Simulation summary

LDA gives a bilayer of α-In2Se3-type Al2Se3 (fourfold side up) on α-In2Se3-type Al2Se3 (fourfold side down) midway between AbBcA BcAaB and AbBcA CaBbC stacking (site letters run upward through the stack, cations lowercase and anions uppercase) (remark: not checked against measurements) a ΔE relative to AbBcA BcAaB stacking of 18.79 meV per unit cell and a vertical distance between the nearest atomic planes of adjacent layers of 3.266 Å.